Calculated properties

Formula & Space group & System & Method & Result \\
\hline
CuRh₂Zr & I4/mmm & - & r²SCAN & density 9.939 g/cm^3; average nearest-neighbor distance 2.695 angstrom; a 4.401 angstrom; c 6.222 angstrom; average Rh-site bond length (12 nearest neighbors) 2.833 angstrom \\
CoCu & Pm-3m & at 10 GPa & r²SCAN & density 9.573 g/cm^3; average nearest-neighbor distance 2.399 angstrom; smallest separation between any copper atom and another atom 2.399 angstrom \\